Computed values

r2SCAN+rVV10, from the Fermi surface run on Sc3In2Se6 (C2/m) finished: average plasma frequency = 2.20 eV